Simulation summary

crystal & case & method & remark & result \\
\hline
pristine Si(100) in the p(2×2) asymmetric-dimer structure & band of the Si-Cl stretch of Cl bonded to Si (one mode per cell) at the reacting site before the step HfCl3* → HfCl2* + Cl* (earlier: HfCl4 dissociates at its bond to Cl), A$_{cell}$ = 1.2 nm² & GGA-PBEsol & not checked against measurements; rough, from few k-points & sum of the two in-plane components of the infrared intensity per cell 37 km/mol \\
β-Si$_{3}$N$_{4}$(10-10) functionalized with NH$_{2}$ at 4.5/nm² and NH at 4.5/nm² & band of the C-H stretch of CH3 bonded to N (the higher in wavenumber of 2 such; one mode per cell) at the reacting site after the step N-H* + Hf(NMe2)4 → N-Hf(NMe2)3* + HNMe2, A$_{cell}$ = 1.3 nm² & GGA-PBEsol & not checked against measurements; the product may have lower forms & out-of-plane IR intensity per cell 2.8 km/mol \\
amorphous SiO$_{2}$ surface carrying 4.1 × 10¹⁴ OH/cm² & band of the rock of CH3 bonded to C (mixed with the rock of CH3 bonded to N; rock of CH2 bonded to C and N; the higher in wavenumber of 2 such; one mode per cell) at the reacting site after the step O-H* + (O)2Hf(NEtMe)2* → (O)3Hf(NEtMe)* + HNEtMe (earlier: Hf(NEtMe)4 binds at O-H and loses NEtMe as HNEtMe, then the grafted group loses NEtMe as HNEtMe to another O-H), A$_{cell}$ = 1.5 nm² & GGA-PBEsol & not checked against measurements; one small patch, and a learned potential made the glass; the product may have lower forms; rough, from few k-points & sum of the two in-plane components of the infrared intensity per cell 5.5 km/mol \\